When zinc metaborate (space group Cccm) is calculated with hybrid DFT (HSE06), the calculated band gap Eg is 5.47 eV. When Au2P2Se3S (space group P1) is calculated with rVV10, the density of states N(E) averaged over approximately EF ± 0.2 eV is 0.214 states/eV per atom. When Cs2RbMg3H9 (space group R-3m) is calculated with DFT (PBEsol), the E_form is -0.28 eV atom⁻¹. When MnFeCoSi (space group F-43m) is calculated with DFT (PBEsol), the volume is 10.6 Å3/atom. We ran HSE06+D3(BJ) on Y2In2Se5S (space group Cm) (-4.5% uniaxial strain along [001]) and found that its calculated direct band gap is 1.344 eV, its total energy per atom referenced to zero strain is 9.368 meV atom⁻¹ and its stress along the uniaxial loading direction (positive for tension) is -2.203 GPa. When zinc diphosphide (space group Pna2_1) is calculated with DFT (PBEsol), the calculated band gap Eg is 1.33 eV. In experiments on ZnP2 (black modification (type 2)), the band gap is 1.6 eV (single crystal, 2 K, from C exciton series, E parallel to c). We ran PET-OMat-S (machine-learned potential) on TiAgSn (space group F-43m) (remark: not the ground state) and found that its bulk modulus B is 80 GPa. When YIrRh2C (space group P4/mmm) is calculated with MS1, the E_form is -0.35 eV atom⁻¹. When K3RbAu2Sb2 (space group Pm) is calculated with DFT (PBEsol), the E_form is -0.47 eV atom⁻¹. When MgCdGe2P3As (space group P1) (+1.5% uniaxial strain along [010]) is calculated with hybrid DFT (HSE06), the calculated direct band gap is 1.869 eV. We ran SevenNet-l3i5 (machine-learned potential) on KMg4SbBi2 (space group P4/mmm) and found that its lowest optical-branch frequency at the BZ center (negative for an imaginary mode) is 25.75 1/cm. We ran DFT-LDA on Mn3Sn2Al (space group Cmmm) (remark: not the ground state) and found that its magnetization M is 1.46 μB/atom. We ran DFT (r2SCAN) on SbAsN6 (space group R3) (+1.5% uniaxial strain along [11-20], other dimensions held) (remark: doubtful) and found that its ε(0) is 13.5. When TaRuNiAl (space group F-43m) is calculated with DFT (r2SCAN) (remark: doubtful: the average over energy may be far from the value at the Fermi level itself, and can even change the other way), the density of states N(E) averaged over approximately EF ± 0.2 eV is 0.768 states/eV per atom. We ran DFT (PBEsol) on Sc2MoGa5 (space group I4mm) and found that its volume is 16.3 Å3/atom. We ran DFT (r2SCAN) on NaBaLaI6 (space group P3) (remark: doubtful) and found that its hole effective mass (harmonic mean over directions) is 1.605 mₑ.